Relaxed structures from a DFT study of OH2 on S's site in free-standing monolayer 2H-MoS2

They can include metastable forms and reference structures, such as a clean host or a free molecule. Learned potentials proposed many of the starting structures, and made any amorphous part.

A slab (H2Mo36OS71, charge -2, net moment 2 μB), relaxed in r2SCAN+rVV10:
110
Lattice="19.0338 0 0 -9.5169 16.4837 0 0 0 19" pbc="T T F"
S 3.263 1.778 7.535
S 1.586 4.682 7.535
S 6.393 1.808 7.581
S 9.535 1.823 7.603
S 12.693 1.829 7.627
S 4.784 4.592 7.569
S 7.96 4.584 7.589
S 11.128 4.586 7.626
S -0.021 7.319 7.648
S 6.365 7.347 7.589
S 9.542 7.339 7.622
S 3.177 7.377 7.581
S 1.569 10.079 7.618
S 4.761 10.092 7.603
S 7.951 10.09 7.626
S -0.017 12.81 7.629
S 3.161 12.817 7.614
S 6.346 12.824 7.627
S -1.589 15.549 7.618
S -4.774 15.552 7.648
S 1.578 15.558 7.614
S 4.745 15.559 7.623
S 15.861 1.834 7.679
S -1.591 4.511 7.705
S 14.294 4.581 7.668
S -3.168 7.3 7.68
S 12.707 7.33 7.657
S -4.762 10.07 7.671
S -1.602 10.062 7.655
S 11.117 10.085 7.657
S -6.364 12.836 7.68
S -3.189 12.811 7.655
S 9.529 12.834 7.668
S -7.991 15.597 7.705
S 7.933 15.565 7.679
S 0.032 1.849 7.792
Mo 4.808 2.736 9.112
Mo 7.951 2.748 9.143
Mo 1.802 2.871 9.069
Mo 3.189 5.541 9.111
Mo 6.365 5.505 9.126
Mo 4.771 8.257 9.143
Mo 3.176 0.028 9.194
Mo 11.1 2.744 9.169
Mo 14.249 2.741 9.209
Mo -3.16 5.472 9.242
Mo 0.027 5.482 9.195
Mo 9.526 5.497 9.162
Mo 12.696 5.495 9.204
Mo -4.754 8.237 9.223
Mo -1.582 8.236 9.214
Mo 1.59 8.249 9.166
Mo 7.939 8.247 9.162
Mo 11.112 8.246 9.198
Mo -6.346 10.993 9.223
Mo -3.174 10.987 9.215
Mo -0.006 10.985 9.188
Mo 3.167 10.987 9.163
Mo 6.341 10.987 9.169
Mo 9.522 10.993 9.204
Mo -4.76 13.741 9.214
Mo -1.592 13.732 9.188
Mo 1.577 13.73 9.17
Mo 4.74 13.726 9.174
Mo 7.913 13.715 9.209
Mo -7.943 13.757 9.242
Mo -3.163 16.481 9.166
Mo -0.003 16.478 9.163
Mo 3.155 16.471 9.174
Mo 6.304 16.459 9.204
Mo 17.395 2.686 9.285
Mo 9.439 16.468 9.285
H 0.945 2.375 10.37
O -0.488 1.549 10.719
S 6.366 1.845 10.696
S 9.51 1.83 10.711
S 12.651 1.815 10.735
S 3.23 1.879 10.691
S 1.657 4.603 10.691
S 4.778 4.589 10.655
S 7.929 4.582 10.694
S 11.091 4.573 10.729
S 0.026 7.32 10.74
S 3.196 7.336 10.696
S 6.347 7.322 10.694
S 9.51 7.321 10.725
S 1.593 10.07 10.726
S 4.755 10.067 10.711
S 7.921 10.064 10.729
S 0 12.819 10.735
S 3.158 12.808 10.722
S 6.312 12.794 10.735
S 4.714 15.541 10.74
S -4.749 15.592 10.74
S -1.585 15.574 10.726
S 1.569 15.56 10.722
S 15.763 1.798 10.778
S -1.542 4.546 10.782
S 14.262 4.569 10.771
S -3.162 7.319 10.778
S 12.684 7.322 10.761
S -4.756 10.073 10.773
S -1.576 10.073 10.759
S 11.098 10.069 10.761
S -6.344 12.831 10.778
S -3.167 12.827 10.759
S 9.503 12.812 10.771
S 7.853 15.498 10.778
S -7.936 15.621 10.781
H 18.013 1.242 11.465

A slab (H2Mo36OS71, charge -2), relaxed in r2SCAN+rVV10:
110
Lattice="19.0338 0 0 -9.5169 16.4837 0 0 0 19" pbc="T T F"
S 3.273 1.772 7.54
S 1.586 4.694 7.54
S 6.4 1.806 7.589
S 9.541 1.825 7.611
S 12.696 1.832 7.633
S 4.783 4.592 7.585
S 7.959 4.586 7.598
S 11.129 4.586 7.634
S 6.366 7.346 7.598
S 9.546 7.342 7.63
S 3.179 7.386 7.589
S 1.572 10.082 7.626
S 4.765 10.096 7.611
S 7.951 10.091 7.634
S -0.009 12.814 7.636
S 3.163 12.82 7.62
S 6.349 12.825 7.633
S -1.584 15.55 7.626
S 1.582 15.559 7.62
S 4.748 15.561 7.628
S 15.864 1.832 7.682
S -1.589 4.513 7.711
S 14.296 4.582 7.673
S -3.165 7.302 7.685
S -0.015 7.323 7.657
S 12.709 7.332 7.662
S -4.758 10.073 7.676
S -1.599 10.066 7.662
S 11.119 10.086 7.662
S -6.361 12.838 7.685
S -3.184 12.812 7.662
S 9.531 12.835 7.673
S -7.988 15.596 7.711
S -4.767 15.555 7.657
S 7.933 15.568 7.682
S 0.063 1.867 7.817
Mo 4.817 2.724 9.124
Mo 1.852 2.899 9.089
Mo 6.365 5.505 9.136
Mo 3.183 5.555 9.124
Mo 3.178 0.026 9.205
Mo 6.361 -0.001 9.176
Mo 7.958 2.749 9.152
Mo 11.106 2.743 9.177
Mo 14.256 2.741 9.215
Mo -3.16 5.474 9.246
Mo 0.026 5.485 9.205
Mo 9.526 5.499 9.171
Mo 12.698 5.498 9.21
Mo -4.752 8.239 9.229
Mo -1.579 8.241 9.221
Mo 7.941 8.246 9.171
Mo 11.117 8.249 9.205
Mo 1.594 8.256 9.176
Mo 4.775 8.263 9.152
Mo -6.343 10.994 9.229
Mo -3.173 10.988 9.222
Mo -0.003 10.99 9.196
Mo 3.17 10.992 9.172
Mo 6.343 10.992 9.177
Mo 9.525 10.994 9.21
Mo -4.755 13.741 9.221
Mo -1.586 13.732 9.196
Mo 1.584 13.734 9.179
Mo 4.743 13.728 9.181
Mo 7.917 13.722 9.215
Mo -7.941 13.756 9.246
Mo 0.002 16.479 9.172
Mo 3.158 16.473 9.181
Mo 6.303 16.459 9.208
Mo 17.395 2.685 9.285
Mo 9.439 16.469 9.285
H 0.991 2.403 10.384
O -0.463 1.564 10.701
S 6.376 1.841 10.71
S 9.518 1.831 10.721
S 12.656 1.817 10.743
S 3.247 1.869 10.714
S 1.657 4.623 10.714
S 4.778 4.589 10.663
S 7.93 4.584 10.704
S 11.094 4.573 10.736
S 0.029 7.326 10.748
S 3.198 7.347 10.71
S 6.349 7.321 10.704
S 9.515 7.324 10.733
S 1.596 10.074 10.735
S 4.76 10.073 10.721
S 7.922 10.067 10.736
S 0.007 12.824 10.743
S 3.162 12.812 10.732
S 6.317 12.798 10.743
S 4.72 15.545 10.748
S -4.743 15.591 10.748
S -1.58 15.574 10.735
S 1.574 15.562 10.732
S 15.77 1.796 10.785
S -1.544 4.545 10.784
S 14.266 4.571 10.777
S -3.16 7.319 10.784
S 12.687 7.325 10.769
S -4.753 10.076 10.779
S -1.575 10.077 10.767
S 11.101 10.071 10.769
S -6.344 12.833 10.784
S -3.163 12.827 10.767
S 9.507 12.815 10.777
S 7.856 15.506 10.784
S -7.938 15.62 10.784
H 18.052 1.264 11.46

A slab (H2Mo36OS71, charge -2), relaxed in r2SCAN+rVV10:
110
Lattice="19.0338 0 0 -9.5169 16.4837 0 0 0 19" pbc="T T F"
S 3.21 1.789 7.644
S 15.849 1.797 7.649
S -1.605 4.644 7.578
S 1.576 4.578 7.617
S -3.184 7.348 7.644
S 3.172 7.325 7.647
S -0.001 7.36 7.625
S -0.007 1.751 7.693
S 6.35 1.822 7.688
S 9.52 1.827 7.69
S 12.69 1.821 7.683
S 4.756 4.562 7.666
S 7.929 4.568 7.68
S 11.098 4.569 7.678
S 14.266 4.57 7.655
S 6.343 7.321 7.672
S 9.513 7.322 7.678
S 12.683 7.325 7.669
S -4.763 10.088 7.672
S -1.588 10.096 7.657
S 1.59 10.094 7.66
S 4.756 10.076 7.673
S 7.93 10.078 7.686
S 11.099 10.08 7.685
S -6.35 12.837 7.702
S -3.169 12.831 7.682
S 0.004 12.834 7.677
S 3.178 12.832 7.686
S 6.343 12.829 7.697
S 9.518 12.837 7.708
S -4.76 15.565 7.699
S -1.581 15.57 7.688
S 1.594 15.57 7.689
S 4.779 15.57 7.705
S -7.978 15.599 7.789
S 8 15.595 7.799
Mo 1.612 2.707 9.128
Mo -1.589 2.845 9.098
Mo 12.693 -0.001 9.248
Mo 4.748 2.731 9.227
Mo 7.932 2.742 9.243
Mo 11.109 2.743 9.241
Mo 14.289 2.74 9.216
Mo -3.174 5.51 9.189
Mo -0.031 5.519 9.157
Mo 3.152 5.49 9.19
Mo 6.336 5.488 9.224
Mo 9.514 5.49 9.233
Mo 12.69 5.49 9.22
Mo -4.758 8.247 9.215
Mo 4.749 8.236 9.219
Mo 7.926 8.239 9.232
Mo 11.103 8.239 9.23
Mo -1.582 8.257 9.197
Mo 1.583 8.251 9.198
Mo -6.342 10.99 9.238
Mo -3.167 10.994 9.227
Mo 0 10.995 9.221
Mo 3.169 10.992 9.229
Mo 6.334 10.983 9.24
Mo 9.516 10.988 9.247
Mo -1.579 13.737 9.239
Mo 1.588 13.737 9.24
Mo -3.165 16.477 9.247
Mo 0.005 16.482 9.245
Mo 3.194 0.009 9.267
Mo 15.867 0 9.279
Mo -7.925 13.724 9.279
Mo -4.743 13.735 9.25
Mo 4.753 13.737 9.255
Mo 7.917 13.705 9.278
Mo 0.011 0.051 9.463
H -0.078 2.552 10.008
S 15.959 1.879 10.748
S 1.548 4.53 10.709
S -1.574 4.587 10.733
S -0.003 7.32 10.737
S 3.112 1.842 10.792
S 6.334 1.832 10.797
S 9.522 1.831 10.798
S 12.715 1.838 10.793
S 4.727 4.578 10.762
S 7.921 4.58 10.788
S 11.11 4.58 10.785
S 14.293 4.579 10.759
S -3.16 7.33 10.756
S 3.149 7.311 10.759
S 6.331 7.318 10.778
S 9.514 7.322 10.785
S 12.698 7.321 10.775
S -4.75 10.067 10.781
S -1.581 10.068 10.772
S 1.581 10.065 10.772
S 4.744 10.058 10.784
S 7.923 10.063 10.792
S 11.107 10.064 10.792
S -6.323 12.805 10.809
S -3.157 12.812 10.797
S 0.003 12.814 10.79
S 3.164 12.812 10.799
S 6.318 12.795 10.818
S 9.515 12.801 10.825
S -4.74 15.566 10.812
S -1.578 15.564 10.8
S 1.59 15.566 10.8
S 4.752 15.571 10.817
S -7.854 15.51 10.857
S 7.876 15.501 10.852
O -0.074 0.941 11.403
H 0.25 1.846 11.422

A slab (H2Mo36OS71), relaxed in r2SCAN+rVV10:
110
Lattice="19.0338 0 0 -9.5169 16.4837 0 0 0 19" pbc="T T F"
S 0.001 1.828 6.544
S 3.172 1.84 6.696
S 6.344 1.832 6.741
S 12.692 1.832 6.741
S 15.863 1.84 6.696
S -1.596 4.568 6.696
S 1.598 4.568 6.696
S 4.766 4.578 6.736
S 14.27 4.578 6.736
S -3.175 7.318 6.741
S 0.001 7.326 6.724
S 3.177 7.318 6.741
S -1.587 10.069 6.746
S 1.589 10.069 6.746
S -6.349 12.816 6.741
S -3.173 12.815 6.746
S 0.001 12.817 6.748
S 3.174 12.815 6.746
S 6.35 12.815 6.741
S 9.518 12.809 6.736
S -7.941 15.558 6.696
S -4.754 15.562 6.724
S -1.585 15.566 6.746
S 1.586 15.566 6.746
S 4.756 15.562 6.724
S 7.943 15.558 6.696
S 9.518 1.831 6.753
S 7.933 4.577 6.756
S 11.102 4.577 6.756
S 6.348 7.323 6.756
S 9.518 7.322 6.762
S 12.688 7.323 6.756
S -4.761 10.067 6.753
S 4.763 10.067 6.753
S 7.932 10.067 6.756
S 11.103 10.067 6.756
Mo 0.001 0.073 8.199
Mo -1.519 2.705 8.199
Mo 1.521 2.705 8.199
Mo 3.155 0.006 8.254
Mo 6.336 -0.001 8.293
Mo 12.7 -0.001 8.293
Mo 15.881 0.006 8.254
Mo 4.739 2.745 8.283
Mo 7.925 2.743 8.307
Mo 11.11 2.743 8.307
Mo 14.296 2.745 8.283
Mo 0.001 5.469 8.254
Mo 3.165 5.472 8.283
Mo 6.341 5.488 8.307
Mo 9.518 5.489 8.315
Mo 12.694 5.488 8.307
Mo 15.871 5.472 8.283
Mo -4.754 8.232 8.307
Mo -1.583 8.227 8.293
Mo 1.585 8.227 8.293
Mo 4.756 8.232 8.307
Mo 7.931 8.238 8.315
Mo 11.105 8.238 8.316
Mo -6.347 10.99 8.307
Mo -3.173 10.984 8.304
Mo 0.001 10.982 8.302
Mo 3.175 10.984 8.304
Mo 6.348 10.99 8.307
Mo 9.518 10.99 8.307
Mo -4.766 13.739 8.293
Mo -1.588 13.734 8.302
Mo 1.59 13.734 8.302
Mo 4.767 13.739 8.293
Mo 7.943 13.749 8.283
Mo 11.092 13.749 8.283
Mo 0.001 16.481 8.304
O 0.001 1.828 9.27
S 3.095 1.832 9.804
S 6.319 1.828 9.85
S 12.716 1.828 9.85
S 15.941 1.832 9.804
S -1.55 4.504 9.804
S 1.552 4.504 9.804
S 4.739 4.563 9.849
S 14.296 4.563 9.849
S 0.001 7.288 9.834
S 3.161 7.299 9.85
S 9.518 12.84 9.849
S -7.973 15.63 9.805
S -4.787 15.581 9.834
S 4.789 15.581 9.834
S 7.975 15.63 9.805
S 9.518 1.827 9.861
S 7.925 4.571 9.867
S 11.111 4.571 9.867
S -3.159 7.299 9.85
S 6.339 7.318 9.867
S 9.518 7.322 9.872
S 12.697 7.318 9.867
S -4.757 10.07 9.861
S -1.584 10.059 9.854
S 1.586 10.059 9.854
S 4.759 10.07 9.861
S 7.932 10.077 9.867
S 11.104 10.077 9.867
S -6.357 12.839 9.85
S -3.18 12.823 9.854
S 0.001 12.817 9.856
S 3.182 12.823 9.854
S 6.359 12.839 9.85
S -1.595 15.568 9.854
S 1.596 15.568 9.854
H -0.023 1.836 11.712
H -0.024 1.826 12.456

A slab (H2Mo36OS71), relaxed in HSE06:
110
Lattice="18.902 0 0 -9.451 16.3696 0 0 0 19" pbc="T T F"
S 0.002 1.819 6.414
S 3.149 1.831 6.558
S 6.3 1.823 6.599
S 9.453 1.822 6.609
S 12.605 1.823 6.599
S 15.756 1.831 6.558
S -1.583 4.538 6.558
S 1.586 4.538 6.558
S 7.879 4.549 6.612
S 11.026 4.549 6.612
S 4.733 4.55 6.594
S 14.172 4.55 6.594
S -3.152 7.271 6.599
S 0.002 7.278 6.583
S 3.155 7.271 6.599
S 6.304 7.276 6.612
S 9.453 7.275 6.617
S 12.601 7.276 6.612
S -4.727 10.002 6.609
S -1.575 10.003 6.603
S 1.579 10.003 6.603
S 4.73 10.002 6.609
S 7.878 10.001 6.612
S 11.027 10.001 6.612
S -6.304 12.731 6.599
S -3.15 12.73 6.603
S 0.002 12.732 6.605
S 3.153 12.73 6.603
S 6.307 12.731 6.599
S 9.453 12.725 6.594
S -7.887 15.456 6.558
S -4.721 15.459 6.583
S -1.573 15.462 6.603
S 1.576 15.462 6.603
S 4.724 15.458 6.583
S 7.89 15.456 6.558
Mo 3.135 0.01 8.108
Mo 6.293 0.003 8.142
Mo 12.612 0.003 8.142
Mo 15.77 0.01 8.108
Mo 0.001 0.075 8.057
Mo -1.509 2.69 8.058
Mo 1.512 2.691 8.057
Mo 4.708 2.73 8.134
Mo 14.197 2.73 8.134
Mo -3.141 5.439 8.134
Mo 0.002 5.437 8.108
Mo 3.144 5.439 8.134
Mo -1.572 8.175 8.142
Mo 1.575 8.175 8.142
Mo -4.732 13.648 8.142
Mo 4.735 13.648 8.142
Mo -7.886 13.657 8.134
Mo 7.889 13.657 8.134
Mo 9.453 0.002 8.152
Mo 7.872 2.728 8.155
Mo 11.034 2.728 8.155
Mo 6.298 5.454 8.156
Mo 9.453 5.455 8.163
Mo 12.607 5.454 8.156
Mo -4.721 8.18 8.155
Mo 4.724 8.18 8.155
Mo 7.877 8.185 8.163
Mo 11.029 8.185 8.163
Mo -6.302 10.918 8.155
Mo -3.15 10.912 8.152
Mo 0.002 10.91 8.15
Mo 3.153 10.912 8.152
Mo 6.305 10.918 8.155
Mo 9.453 10.917 8.156
Mo -1.576 13.643 8.15
Mo 1.579 13.643 8.15
O 0.001 1.819 9.123
S 3.079 1.823 9.65
S -1.541 4.481 9.65
S 1.544 4.482 9.65
S 6.278 1.82 9.691
S 9.453 1.818 9.701
S 12.627 1.82 9.691
S 15.826 1.823 9.65
S 4.709 4.537 9.691
S 7.871 4.543 9.706
S 11.034 4.543 9.707
S 14.196 4.537 9.691
S 0.002 7.244 9.677
S -3.137 7.254 9.691
S 3.14 7.253 9.691
S 6.296 7.272 9.706
S 9.453 7.275 9.711
S 12.609 7.272 9.707
S -4.724 10.004 9.701
S -1.573 9.994 9.695
S 1.576 9.994 9.695
S 4.727 10.004 9.701
S 7.877 10.011 9.707
S 11.028 10.011 9.707
S -3.157 12.737 9.695
S 0.002 12.732 9.697
S 3.16 12.737 9.695
S -6.312 12.753 9.691
S 6.315 12.753 9.691
S 9.453 12.752 9.691
S -7.915 15.521 9.65
S -4.751 15.476 9.677
S -1.582 15.464 9.695
S 1.585 15.464 9.695
S 4.754 15.476 9.677
S 7.918 15.521 9.65
H -0.045 1.819 11.841
H -0.081 1.811 12.586

A slab (H2Mo36OS71, charge +2), relaxed in HSE06:
110
Lattice="18.902 0 0 -9.451 16.3696 0 0 0 19" pbc="T T F"
S 3.174 1.848 7.53
S 1.613 4.553 7.529
S 6.307 1.829 7.563
S 9.455 1.824 7.567
S 12.608 1.827 7.582
S 15.763 1.848 7.608
S -1.606 4.51 7.586
S 14.171 4.545 7.59
S 4.74 4.555 7.569
S 7.883 4.552 7.567
S 11.028 4.551 7.573
S -3.157 7.265 7.572
S -0.002 7.252 7.567
S 3.162 7.276 7.562
S 6.309 7.279 7.566
S 9.454 7.277 7.57
S 12.598 7.273 7.572
S -4.73 10.001 7.566
S -1.578 9.996 7.56
S 1.578 9.997 7.56
S 4.732 10.005 7.567
S 7.88 10.003 7.573
S 11.023 10.001 7.571
S -6.313 12.731 7.572
S -3.158 12.733 7.56
S 0.001 12.733 7.56
S 3.16 12.736 7.568
S 6.311 12.733 7.581
S 9.447 12.728 7.589
S -7.923 15.453 7.587
S -4.747 15.47 7.568
S -1.579 15.466 7.561
S 1.583 15.467 7.568
S 4.747 15.472 7.587
S 7.906 15.455 7.608
S -0.013 1.811 7.677
Mo 1.631 2.761 9.048
Mo 3.115 0.019 9.109
Mo 6.294 0.009 9.11
Mo 9.45 0.003 9.113
Mo 12.606 0.006 9.127
Mo 15.771 0.011 9.144
Mo 4.736 2.734 9.119
Mo 7.879 2.733 9.116
Mo 11.024 2.732 9.124
Mo -0.001 5.416 9.109
Mo 3.161 5.463 9.118
Mo 6.31 5.462 9.118
Mo 9.453 5.459 9.12
Mo 12.596 5.462 9.13
Mo 15.746 5.459 9.14
Mo -1.577 8.176 9.112
Mo 1.58 8.174 9.109
Mo 4.731 8.185 9.115
Mo 7.879 8.185 9.12
Mo 11.026 8.185 9.121
Mo 14.173 8.184 9.119
Mo -3.152 10.912 9.109
Mo 0 10.908 9.106
Mo 3.152 10.911 9.112
Mo 6.303 10.909 9.123
Mo 9.453 10.905 9.129
Mo 12.599 10.91 9.119
Mo -4.734 13.644 9.112
Mo -1.579 13.643 9.106
Mo 1.577 13.642 9.111
Mo 4.733 13.642 9.126
Mo 7.876 13.627 9.15
Mo 11.026 13.634 9.14
Mo 14.165 2.735 9.151
Mo 17.304 2.748 9.175
Mo 9.456 16.339 9.176
S 3.128 1.833 10.644
S 1.577 4.521 10.643
S 6.309 1.819 10.664
S 9.447 1.817 10.666
S 12.58 1.817 10.682
S 15.728 1.825 10.704
S 7.881 4.549 10.668
S -1.58 4.565 10.689
S 4.741 4.556 10.664
S 11.019 4.55 10.675
S 14.159 4.563 10.689
S -3.152 7.291 10.672
S 0.004 7.255 10.652
S 3.155 7.282 10.663
S 6.305 7.279 10.668
S 9.452 7.276 10.67
S 12.599 7.283 10.674
S -4.722 10.005 10.664
S -1.573 10.001 10.656
S 1.573 9.998 10.655
S 4.722 10.001 10.665
S 7.875 9.996 10.674
S 11.031 9.998 10.673
S -6.288 12.722 10.672
S -3.152 12.735 10.656
S -0.003 12.73 10.653
S 3.146 12.729 10.663
S 6.289 12.714 10.681
S 9.456 12.708 10.688
S -7.862 15.446 10.689
S 7.869 15.435 10.704
S -4.741 15.474 10.652
S -1.581 15.46 10.656
S 1.571 15.458 10.664
S 4.727 15.46 10.678
O -0.208 1.695 10.828
H 0.507 2.096 11.356
H 18.054 1.332 11.471

A slab (H2Mo36OS71, charge +1, net moment 1 μB), relaxed in HSE06:
110
Lattice="18.902 0 0 -9.451 16.3696 0 0 0 19" pbc="T T F"
S 3.268 1.755 7.512
S 1.557 4.639 7.54
S 4.759 4.569 7.542
S 6.359 1.798 7.558
S 9.469 1.811 7.58
S 12.594 1.818 7.606
S 7.907 4.558 7.57
S 11.041 4.559 7.603
S 14.179 4.557 7.641
S -0.029 7.28 7.624
S 3.156 7.314 7.569
S 6.319 7.303 7.576
S 9.469 7.296 7.604
S 12.607 7.287 7.635
S -4.737 10.006 7.649
S -1.594 9.991 7.637
S 1.56 10.002 7.606
S 4.728 10.02 7.592
S 7.89 10.024 7.613
S 11.03 10.021 7.638
S -3.167 12.718 7.633
S -0.014 12.716 7.611
S 3.141 12.724 7.602
S 6.303 12.735 7.617
S -4.734 15.435 7.619
S -1.574 15.438 7.595
S 1.568 15.446 7.595
S 4.713 15.449 7.609
S 15.724 1.82 7.651
S -1.597 4.489 7.687
S -3.161 7.26 7.654
S -6.324 12.746 7.657
S 9.457 12.749 7.655
S -7.945 15.482 7.683
S 7.886 15.46 7.669
S -0.008 1.828 7.772
Mo 1.792 2.774 9.016
Mo 4.791 2.734 9.084
Mo 7.899 2.731 9.118
Mo 11.018 2.73 9.144
Mo 3.17 5.479 9.088
Mo 6.321 5.468 9.106
Mo 9.458 5.466 9.14
Mo 1.577 8.179 9.148
Mo 4.733 8.196 9.127
Mo 7.882 8.194 9.145
Mo 3.144 10.906 9.148
Mo -3.138 16.368 9.136
Mo -0.003 16.364 9.139
Mo 3.155 0.015 9.161
Mo 14.136 2.729 9.182
Mo 15.749 5.443 9.212
Mo 0.005 5.466 9.168
Mo 12.595 5.461 9.177
Mo -1.586 8.174 9.192
Mo 11.026 8.194 9.176
Mo 14.172 8.185 9.196
Mo -3.157 10.91 9.19
Mo -0.006 10.905 9.167
Mo 6.296 10.912 9.156
Mo 9.45 10.92 9.186
Mo 12.593 10.921 9.199
Mo -4.73 13.64 9.187
Mo -1.58 13.634 9.163
Mo 1.565 13.631 9.151
Mo 4.71 13.63 9.158
Mo 7.855 13.627 9.196
Mo -7.887 13.664 9.22
Mo 3.131 16.36 9.152
Mo 6.26 16.352 9.183
Mo 18.835 0.002 9.27
Mo 17.232 2.66 9.262
H 1.078 2.194 10.368
S 3.237 1.859 10.648
S 1.626 4.524 10.641
S 4.751 4.554 10.636
O -0.501 1.593 10.655
S 6.329 1.833 10.665
S 9.444 1.818 10.684
S 12.553 1.807 10.707
S 11.006 4.545 10.703
S 14.146 4.546 10.741
S 7.876 4.551 10.669
S 0.017 7.272 10.719
S 3.171 7.265 10.671
S 6.303 7.272 10.673
S 9.441 7.274 10.703
S 12.586 7.276 10.732
S -4.731 10.007 10.745
S -1.573 10.002 10.732
S 1.579 9.992 10.703
S 4.72 9.993 10.694
S 7.864 9.996 10.711
S 11.017 10.003 10.738
S -3.147 12.737 10.73
S -0.002 12.728 10.709
S 3.135 12.718 10.701
S 6.268 12.708 10.719
S 9.437 12.726 10.75
S 4.68 15.436 10.715
S -4.713 15.48 10.705
S -1.575 15.465 10.696
S 1.557 15.452 10.696
S 15.623 1.785 10.755
S -1.562 4.519 10.752
S -3.158 7.273 10.75
S -6.3 12.743 10.75
S 7.804 15.407 10.756
S -7.876 15.511 10.758
H 17.979 1.354 11.488

A slab (H2Mo36OS71, charge +1, net moment 1 μB), relaxed in HSE06:
110
Lattice="18.902 0 0 -9.451 16.3696 0 0 0 19" pbc="T T F"
S -0.037 1.806 7.32
S 3.156 1.84 7.446
S 6.28 1.836 7.448
S 9.435 1.83 7.426
S 12.585 1.829 7.409
S 15.727 1.838 7.377
S -1.611 4.547 7.369
S 1.586 4.569 7.355
S 7.862 4.553 7.439
S 11.007 4.556 7.423
S 14.151 4.555 7.404
S -3.172 7.281 7.4
S -0.012 7.289 7.384
S 3.153 7.274 7.417
S 6.295 7.274 7.436
S 9.437 7.279 7.432
S 12.581 7.282 7.418
S -4.745 10.01 7.415
S -1.589 10.011 7.402
S 1.57 10.008 7.406
S 4.723 10.005 7.422
S 7.868 10.005 7.43
S 11.011 10.007 7.427
S -6.32 12.738 7.426
S -3.166 12.739 7.414
S -0.011 12.74 7.408
S 3.145 12.736 7.41
S 6.3 12.733 7.419
S 9.444 12.732 7.429
S -7.887 15.459 7.424
S -4.746 15.473 7.432
S -1.591 15.472 7.42
S 1.563 15.469 7.411
S 4.718 15.464 7.401
S 7.887 15.45 7.398
S 4.728 4.54 7.452
Mo 1.505 2.754 8.843
Mo -0.009 0.021 8.926
Mo 15.756 0.016 8.934
Mo 17.317 2.725 8.894
Mo -0.019 5.452 8.911
Mo 15.739 5.455 8.943
Mo -1.588 8.185 8.942
Mo 1.563 8.183 8.949
Mo 3.133 0.005 8.993
Mo 6.29 0.004 8.978
Mo 9.443 0.006 8.966
Mo 12.597 0.009 8.954
Mo 4.72 2.732 9.024
Mo 7.87 2.735 8.987
Mo 11.019 2.735 8.968
Mo 14.17 2.735 8.952
Mo 3.141 5.456 8.97
Mo 6.293 5.462 8.994
Mo 9.441 5.462 8.982
Mo 12.589 5.462 8.965
Mo 4.715 8.189 8.974
Mo 7.866 8.19 8.982
Mo 11.015 8.19 8.975
Mo 14.164 8.187 8.959
Mo -3.162 10.915 8.957
Mo -0.01 10.915 8.951
Mo 3.142 10.917 8.96
Mo 6.293 10.92 8.973
Mo 9.44 10.917 8.979
Mo 12.587 10.917 8.972
Mo -4.739 13.641 8.969
Mo -1.586 13.646 8.96
Mo 1.568 13.647 8.956
Mo 4.722 13.65 8.957
Mo 7.87 13.652 8.969
Mo 11.01 13.651 8.981
O -0.025 1.834 10.077
S 6.313 1.816 10.539
S 9.454 1.819 10.521
S 12.603 1.823 10.506
S 15.775 1.831 10.478
S -1.572 4.524 10.463
S 1.532 4.513 10.459
S 4.707 4.574 10.543
S 7.874 4.554 10.538
S 11.023 4.55 10.521
S 14.172 4.551 10.503
S -3.155 7.272 10.495
S -0.017 7.258 10.481
S 3.127 7.28 10.512
S 6.288 7.289 10.533
S 9.444 7.282 10.529
S 12.597 7.279 10.516
S -4.731 10.004 10.51
S -1.583 9.999 10.497
S 1.56 10.002 10.5
S 4.71 10.013 10.518
S 7.864 10.012 10.528
S 11.018 10.007 10.525
S -6.312 12.734 10.522
S -3.156 12.728 10.509
S -0.007 12.732 10.502
S 3.143 12.74 10.505
S 6.289 12.746 10.515
S 9.435 12.737 10.526
S -4.733 15.445 10.519
S -7.923 15.487 10.514
S -1.578 15.458 10.516
S 1.575 15.464 10.506
S 4.732 15.478 10.494
S 7.878 15.499 10.491
S 3.194 1.768 10.664
H -0.038 1.855 11.041
H 3.973 1.267 11.68
